Simulation summary

compound  space group  functional  volume [Å³/atom]
Mo6As5P  No. 189  rev-vdW-DF2  15.9